At the revTPSS level, Nb<sub>3</sub>MoRu<sub>5</sub>Co<sub>3</sub> in Pmm2 (+1% axial strain in the [001] direction) shows a calculated bandgap energy of 0.0 eV.